Calculated properties

PBEsol predicts that Ba4Ti3O10 [Cmce] (-2.4% uniaxial strain along [010]) (remark: doubtful) has a reciprocal of the direction-averaged inverse hole effective mass of 1.594 m_0. MACE-MPA-0 (machine-learned potential) predicts that SnVSe4 [Pc, No. 7] has a V/N of 23.6 Å^3/atom. PBE+D3(BJ) gives Sb2S2Te [I4/mmm, No. 139] (pressure: 4 GPa) (remark: doubtful) a density of states within about 0.2 eV of the Fermi energy of 0.112 states/eV per atom. SevenNet-0 (machine-learned potential) gives a sheet of InS a minimum optical phonon frequency ω_min at the Γ point (imaginary modes negative) of 33.21 1/cm. SevenNet-l3i5 (machine-learned potential) predicts that ThAsSe [P4/nmm] has a minimum optical phonon frequency ω_min at the Γ point (imaginary modes negative) of 45.81 1/cm. optB88-vdW predicts that SrSnBr4 [P4/nmm, No. 129] (pressure: 4 GPa) has a reciprocal of the direction-averaged inverse hole effective mass of 0.879 m_0. PET-OMat-S (machine-learned potential) predicts that CaGe4S5 [I4/mmm, No. 139] has a V/N of 21.1 Å^3/atom. PBE predicts that ordered Sn0.5Ge0.5Te [Cm, No. 8] ((001)-plane biaxial strain: +2.25%, cell clamped out of plane) has a computed Eg (direct) of 0.556 eV. r2SCAN predicts that Pt2Mo-type VNi2 [Immm, No. 71] (ε = +2% along [100], all other strain components zero) has a mean NN distance of 2.502 Å, a min. Ni–1NN distance of 2.502 Å and a longest Ni bond length in the first coordination shell of 2.553 Å. PBE gives In2Ga5As7 [P1] (+2.4% biaxial strain in the (100) plane, other dimensions held) (remark: doubtful: it relaxed to a cell whose proportions differ from the given one's by over 8%) a strain-induced change in total energy of 11.28 meV per atom and a direction-averaged in-plane stress σip (positive for tension) of 2.909 GPa. r²SCAN+rVV10 gives NbS2 [P6_3/mmc, No. 194] a density of states within about 0.2 eV of the Fermi energy of 0.862 states/eV per atom. PBEsol predicts that ScGaO3 [R3c, No. 161] (cell parameters taken from ScAlO3) has a reciprocal of the direction-averaged inverse hole effective mass of 1.907 m_0.